DFT results

formula	space group	case	functional	remark	result
intermetallic Sr2CaAg3(10-10) surface	P-3m1, #164	9.3 Å thick	PET-OMAD-S (machine-learned potential)	-	surface formation energy 0.6 J/m2
intermetallic LaPtPdAl2(100) surface	P4/nmm, #129	8.7 Å thick	r²SCAN	-	calculated band gap 0.0 eV
YRh2Zn3	P6/mmm	neutral Y vacancy, 36-atom cell, from the pure elements	PET-OMAD-S (machine-learned potential)	-	energy of formation 4.1 eV
intermetallic MgRh2Zn3(010) surface	P21/m, #11	8.1 Å thick	PBEsol	-	surface formation energy 1.7 J/m2
mercury phosphide HgP2	Pna21, #33	-	HSE06	-	unit cell dimension a 9.861 angstrom; cell parameter along the b axis 5.432 angstrom; unit-cell parameter c 5.161 angstrom; ρ_calc 6.308 g cm⁻³; mean distance to the closest neighbouring atom 2.287 angstrom; separation of the closest pair of atoms 2.174 angstrom
calcium silver zinc silicide CaAgZnSi2	I-4m2, #119	neutral interstitial Ag, simulation box of 25 atoms	HSE06	-	near-Fermi-level density of states (DOS, window half-width ≈ 0.4 eV) 0.139 states/eV per atom
LiO2Cl	P42/ncm	sheet, 3 layers	r2SCAN+D3(BJ)	-	effective mass of electrons 0.85 m_0
intermetallic Ru3Cu2Al5	P2/m, #10	-	PET-OMat-S (machine-learned potential)	-	average volume per atom 13 A^3/atom
intermetallic Ti3In	-	(001)-oriented slab, approximately 10 Å in thickness, {10-10}-oriented with respect to the parent hexagonal axes	HSE06	-	near-Fermi-level density of states (DOS, window half-width ≈ 0.2 eV) 0.624 states/eV per atom
sodium lithium iridium oxide Na2Li2IrO4	C2/m, #12	(001) face, 6.0 Å thick	LDA	-	E_vac − EF 3.0 eV
Cu2SiSe3	Cc	(010) surface, 5.8 Å film	PBEsol	-	surface formation energy 0.3 J/m2
intermetallic PtCo3	Fmmm, #69	-	r²SCAN	-	near-Fermi-level density of states (DOS, window half-width ≈ 0.4 eV) 0.856 states/eV per atom; spin polarization near EF -71.59 %; polycrystalline shear modulus in the Voigt-Reuss-Hill approximation 79.38 GPa; modulus of elasticity (Hill average) 210.9 GPa; highest spin magnetic moment among all atomic sites 2.083 Bohr magnetons; Poisson's ratio (Voigt–Reuss–Hill average) 0.329
Bi2Te2Se(010) surface	P21/m, #11	10.8 Å thick	r²SCAN	doubtful: the cell's symmetry or starting geometry may have kept it from a lower structure	EA 4.8 eV
In4Ga4P3As5	P3m1	neutral Ga interstitial, 48-atom cell	r²SCAN	-	maximum host-atom displacement Δr_max 0.132 angstrom
InGa3AsSb3	Pmm2	neutral Sb vacancy (site 2 of 3), 32-atom cell, from the pure elements	r²SCAN	-	energy of formation 2.3 eV
In7GaPAs7	P1, #1	neutral In vacancy (site 2 of 7), 32-atom cell, μi = μi(pure element)	vdW-DF-cx	doubtful: it includes the strain energy of another functional's geometry	energy of formation 2.7 eV